DFT results

[GGA-PBE] B₃InP₂Sb₂ (11-20) surface (R3m, no. 160), 3.7 Å thick film: theoretical Eg^dir = 1.234 eV
[GGA-PBEsol] Cl₆K₂Mo (111) surface (Fm-3m, no. 225), 16.8 Å thick film: mean nearest-neighbour (NN) spacing = 2.585 Å, slab thickness between the outermost nuclei = 13.99 Å, separation of the closest pair of atoms = 2.357 Å
[GGA-PBE] Ga2PSb (P3m1): a-axis lattice constant = 4.131 Å, unit-cell edge length c = 6.836 Å, crystal density = 4.802 g cm⁻³, mean nearest-neighbour (NN) spacing = 2.470 Å, P–neighbour distance averaged over the 4 closest atoms = 2.465 Å
[GGA-PBE] rutile NiF2 (P42/mnm), Se substituting for F, under -0.8% of biaxial strain in the (001) plane, 1 in 16 (remark: doubtful): theoretical largest energy gap near the Fermi level = 0.303 eV; vs experimental value: undoped NiF2 (P42/mnm): band gap = 9.0 eV